{"formula": "biaxially strained H-covered Si(001)-(2×1), ε = +1.5%", "case": "reaction Ge2H6(g) + H* → GeH3* + GeH4(g) (exchange with a surface group; the molecule's Ge atom gives one of its own H atoms to the leaving group, and takes the surface's) at a surface Si atom, 2.44 nm² cell", "xc": "transition-state theory on rev-vdW-DF2//r2SCAN+rVV10", "remark": "not checked against measurements", "log10(k/s⁻¹) from the adsorbed state at 800 °C": 7.3, "log10(k/s⁻¹) from the adsorbed state at 1000 °C": 8.3}
{"formula": "silylated alpha-cristobalite SiO2 (101) surface, 2.4 O-SiMe3 and 2.4 OH per square nanometer", "case": "etch step (*O)Si(CH3)3 + HF(g) + NH3(g) → (*O)SiF(CH3)2 + CH4(g) + NH3(g) (HF replacing CH3, with NH3 as the proton's relay), 1.63 nm² cell", "xc": "transition-state theory on RPBE//r2SCAN+rVV10", "remark": "r2SCAN+rVV10 missed its lab check on barriers; a higher saddle may lie on the way", "log10(k/s⁻¹) from the adsorbed state at 25 °C": -24.5, "log10(k/s⁻¹) from the adsorbed state at 250 °C": -8.5, "log10(k/s⁻¹) from the adsorbed state at 600 °C": 0.0}
{"formula": "clean Si0.5Ge0.5(001) surface with (2×1) periodicity", "case": "reaction AsH3(g) → AsH2* + H* (dissociative adsorption) at the two atoms of one dimer (bare Si and bare Si), 2.46 nm² cell", "xc": "transition-state theory on RPBE//r2SCAN+rVV10", "remark": "r2SCAN+rVV10 missed its lab check on barriers; one random arrangement of the alloy", "log10(k/s⁻¹) from the adsorbed state at 800 °C": 9.7, "log10(k/s⁻¹) from the adsorbed state at 1000 °C": 10.2}